Within r²SCAN+rVV10 shifted to the HSE06 gap, LaBaCl5 (C2/c) is found to have a n(0) of 1.84, a high-frequency dielectric constant of 3.38, a refractive index at a wavelength of 589 nm of 1.87, a birefringence Δn at long wavelengths of 0.041, a refractive-index anisotropy at 589 nm of 0.044 and a V-number of 41.